Crystal; Symmetry; Case; Theory; Defect formation energy [eV]
monoclinic SnIn2Pd2RhY3; Cm; neutral Sn-on-In antisite, 27-site supercell, all Δμ = 0 relative to the elemental phases; GGA-PBEsol; -0.57